V_O in amorphous Ga-Sn-Zn-O (Ga:Sn:Zn = 1:2:4 at. ratio), mean over sites; HSE06 (relaxed in HSE06) (remark: a learned potential made the glass; probably too shallow; leaves out levels buried in the valence band, so may be too shallow; some of its traps are shallow in r2SCAN, and may ionise in a larger cell); E_d − E_C (filled KS defect level), q = 0 -1.41 eV
V_O in amorphous In-W-Zn-O (In:W:Zn = 3:1:2 at. ratio), mean over sites; HSE06 hybrid DFT (remark: a learned potential made the glass; probably too shallow; leaves out levels buried in the valence band, so may be too shallow; some of its traps are shallow in r2SCAN, and may ionise in a larger cell); E_d − E_C (filled KS defect level), q = 0 -1.69 eV
V_O defect in amorphous In-Sb oxide, In/Sb = 5/1, mean over sites; DD-PBE0 (remark: a learned potential made the glass; leaves out levels buried in the valence band, so may be too shallow; some of its traps are shallow in r2SCAN, and may ionise in a larger cell); E_d − E_C (filled KS defect level), q = 0 -1.59 eV